orthorhombic WMoC₂ (Imm2, #44), Si_{C} (next to 4 Mo and 2 W), 1 in 16 / r2SCAN / substitution energy E_sub: 3.1 eV
Ti4GaS8 (F-43m), (001) surface, 14.8 Å film / LDA / mean density of states in a window of roughly ±0.2 eV centred on EF: 0.691 states/eV per atom
cubic Fr₂NiCl₆ (Fm3̄m, #225), (110) surface plane, 7.3 Å film / HSE06 / average nearest-neighbour interatomic distance: 2.523 Å / slab thickness between the outermost nuclei: 6.567 Å / minimum nearest-neighbour distance: 2.206 Å
tetragonal HfTa₄Nb₅ (P4/mmm, #123) / vdW-DF3-opt1 / mean density of states in a window of roughly ±0.2 eV centred on EF: 1.512 states/eV per atom
Ba2AgCu (R3m), neutral Ag vacancy, 28-atom cell / HSE12 / mean density of states in a window of roughly ±0.4 eV centred on EF: 0.628 states/eV per atom
CaRhIrSn2 (P4/nmm) / vdW-DF3-opt1 (remark: doubtful: it includes the strain energy of another functional's geometry) / ΔEf: -0.5 eV atom⁻¹
monoclinic Fe₄Pt₂Pd₃ (C2/m, #12), (100) surface plane, 8.0 Å film / r²SCAN+rVV10 (remark: doubtful: it includes the strain energy of another functional's geometry) / specific surface energy: 2.4 J/m^2
tetragonal Sc₂HfIr₃ (P4/mmm, #123), (110) surface plane, 8.8 Å film / TM (remark: doubtful: it includes the strain energy of another functional's geometry) / specific surface energy: 2.3 J/m^2
rhombohedral Sc₂GaAl₂N₅ (R3̄m, #166), Sn_{Ga}, 1 in 4 / r²SCAN+D3(BJ) / calculated largest spacing between adjacent energy levels near the Fermi level: 1.658 eV / calculated gap between the highest occupied and lowest unoccupied levels: 0.000 eV
MoAl (Fd-3m), (001) surface, 9.3 Å film / HSE06 (remark: doubtful) / mean density of states in a window of roughly ±0.2 eV centred on EF: 0.333 states/eV per atom
Nb₂RuAl₃, (101̄0) surface slab, about 13 Å thick (on the ordered crystal's own axes), with Ge for the outermost Al / HISS+SOC / WF: 4.1 eV
BaSrPt2Al3 (Cm) / r2SCAN / bulk modulus K: 71 GPa
Ca4PbTe5 (I4/mmm), (001) surface, 15.8 Å film / PBEsol / calculated minimum direct energy gap: 1.232 eV
triclinic SiO₂ (silica) (P1, #1), Be_{Si} (site 2 of 4), 1 in 8 / TASK / strong-absorption onset (α = 10 μm⁻¹): 10.71 eV / reflectance R at λ = 589 nm: 2.623 % / real part of the complex refractive index at 589 nm: 1.194 / extinction coefficient at 589 nm: 0.301 / real part of the complex refractive index at 193 nm: 1.354 / extinction coefficient at 193 nm: 0.013
tetragonal In₄AlP₅ (I4̄m2, #119), (100) surface plane, 8.2 Å film / PBEsol / specific surface energy: 0.7 J/m^2
hexagonal Mn (manganese) (P6₃/mmc, #194) / PBEsol+DMFT / largest long-lived d-shell local moment in the paramagnetic state: 0.526 μB / largest equal-time local magnetic moment of any d shell: 2.093 μB / quasiparticle mass enhancement factor m*/mb: 1.642